DFT results

Formula & Symmetry & Theory & Vibrational frequency with the highest IR intensity [cm⁻¹] & Integrated IR intensity (strongest peak) [km/mol] & Summed IR intensity ΣI_IR [km/mol] & Frequency of the highest polar LO mode [cm⁻¹] \\
\hline
MgFeSi2O6 & C2/c & r2SCAN+U and HSE06 & 944 & 1160 & 7030 & 1138 \\
K2NiF4-type ZrBa₂S₄ & - & r2SCAN+rVV10 and r2SCAN & 367 & 2193 & 6225 & 439 \\
Mg₂BiYO₆ & No. 146 & r²SCAN & 449 & 1951 & 7191 & 652 \\
IrZnBaO₅ & No. 15 & r2SCAN and HSE06 & 579 & 2356 & 12175 & 807 \\
KP₄N₇ & No. 62 & r²SCAN & 1185 & 3673 & 17266 & 1360 \\
BiNa₃O₄ & No. 13 & r²SCAN & 306 & 799 & 3332 & 592 \\
LiCeP4O12 & C2/c & r2SCAN+U and HSE06 & 1229 & 2817 & 13866 & 1332 \\
InNbB2O6 & Pmn21 & r²SCAN & 1323 & 3654 & 14886 & 1521 \\
SiS & Cmc21 & r2SCAN+rVV10 and r2SCAN & 470 & 401 & 459 & 596 \\
K₃SiF₇ & No. 127 & r²SCAN & 724 & 1092 & 2635 & 800 \\
VSc₂ZnO₆ & No. 1 & r2SCAN+U and HSE06 & 334 & 1383 & 11602 & 821 \\
Ca₃P₆O₆N₈ & No. 147 & r²SCAN & 906 & 6871 & 23762 & 1281 \\
GaBa₂SbO & No. 11 & r2SCAN+rVV10 and r2SCAN & 479 & 863 & 2300 & 517 \\
InCrBF₆ & No. 1 & r2SCAN+U and HSE06 & 1134 & 958 & 4002 & 1189 \\
Na2C2O4N8·3H2O & C2 & r²SCAN & 1302 & 5307 & 20106 & 3712 \\
PrRbS₂ & No. 166 & r2SCAN+rVV10 and r2SCAN & 168 & 1236 & 1522 & 286 \\
Ti₂PbO₆ & No. 12 & r²SCAN & 525 & 3502 & 15964 & 809 \\
Ba₃As₂O₆ & No. 2 & r²SCAN & 641 & 775 & 6376 & 752 \\
Ga₂SrAs₂ & No. 10 & r²SCAN & 143 & 179 & 1240 & 281 \\
Cd(H₂PO₃)₂·H₂O & No. 2 & r2SCAN+rVV10 and r2SCAN & 2741 & 4286 & 15819 & 3630 \\
MoLi₆N₄ & No. 137 & r²SCAN & 459 & 2452 & 8537 & 882 \\
MnInO3 & P63cm & r2SCAN+U and HSE06 & 320 & 1718 & 4539 & 738 \\
CoNaF₃ & No. 62 & r2SCAN+U and HSE06 & 416 & 181 & 1009 & 524 \\
CrCoAgF₆ & No. 163 & r2SCAN+U and HSE06 & 504 & 810 & 2139 & 593 \\
BiCoTi & No. 216 & r²SCAN & 239 & 2067 & 2101 & 299 \\
Cu₂PO₄ & No. 2 & PBEsol+U & 956 & 798 & 4337 & 1170 \\
Ga₄BaO₇ & No. 176 & r²SCAN & 450 & 2132 & 7596 & 818 \\
half-Heusler PtHoSb & - & r²SCAN & 128 & 72.4 & 111 & 153 \\
CrErTeO₆ & No. 163 & r2SCAN+U and HSE06 & 475 & 2271 & 6563 & 750 \\
Sr6Ta2O11 & P1 & r²SCAN & 315 & 1631 & 15063 & 801 \\
ZnIn₂Te₄ (zinc indium telluride) & No. 121 & r2SCAN+rVV10 and r2SCAN & 160 & 450 & 961 & 196 \\
BaO2 & C2/c & r²SCAN & 182 & 313 & 940 & 372 \\